Calculated properties

Calculations on a substitutional Ta impurity at a lattice site 5.4 Å beneath the (100) surface of Cu with rev-vdW-DF2 yield a height of Ta above the clean surface's top atoms of -5.29 Å, a displacement of Ta from the lattice site of 0.07 Å, a distance from Ta to the nearest Cu of 2.58 Å, a Bader charge of Ta of 1.01 e and a largest displacement of a host atom of 0.17 Å.
With rev-vdW-DF2, we obtain for a substitutional Ta impurity at a lattice site 3.1 Å beneath the (100) surface of W a height of Ta above the clean surface's top atoms of -3.06 Å, a displacement of Ta from the lattice site of 0.01 Å, a distance from Ta to the nearest W of 2.75 Å, a Bader charge of Ta of 0.72 e and a largest displacement of a host atom of 0.02 Å.
Calculations on substitutional Ta at the Ti site 1.0 Å below the Si-terminated C54-TiSi2(111) surface (indexed with a < b < c) with rev-vdW-DF2 (remark: the clean surface is partly reconstructed) yield a height of Ta above the clean surface's top atoms of -1.00 Å, a displacement of Ta from the lattice site of 0.03 Å, a distance from Ta to the nearest Si of 2.52 Å, a Bader charge of Ta of 0.72 e and a largest displacement of a host atom of 0.07 Å.
With rev-vdW-DF2, we obtain for a substitutional Ta impurity at a lattice site 2.3 Å beneath the (111) surface of Pd a height of Ta above the clean surface's top atoms of -2.18 Å, a displacement of Ta from the lattice site of 0.09 Å, a distance from Ta to the nearest Pd of 2.70 Å, a Bader charge of Ta of 1.60 e and a largest displacement of a host atom of 0.04 Å.
With rev-vdW-DF2, we obtain for the Si-terminated CoSi2(111) surface with one Si atom at 4.5 Å depth replaced by Ta a height of Ta above the clean surface's top atoms of -4.43 Å, a displacement of Ta from the lattice site of 0.11 Å, a distance from Ta to the nearest Co of 2.38 Å, a distance from Ta to the nearest Si of 2.73 Å, a Bader charge of Ta of 1.17 e and a largest displacement of a host atom of 0.28 Å.
Calculations on a substitutional Ta impurity at a lattice site 4.4 Å beneath the (111) surface of Ir with rev-vdW-DF2 yield a height of Ta above the clean surface's top atoms of -4.38 Å, a displacement of Ta from the lattice site of 0.02 Å, a distance from Ta to the nearest Ir of 2.71 Å, a Bader charge of Ta of 1.57 e and a largest displacement of a host atom of 0.06 Å.
With rev-vdW-DF2, we obtain for the Si-terminated NbSi2(10-12) surface with one Si atom at 4.1 Å depth replaced by Ta a height of Ta above the clean surface's top atoms of -3.99 Å, a displacement of Ta from the lattice site of 0.20 Å, a distance from Ta to the nearest Si of 2.67 Å, a distance from Ta to the nearest Nb of 2.71 Å, a Bader charge of Ta of 0.58 e and a largest displacement of a host atom of 0.25 Å.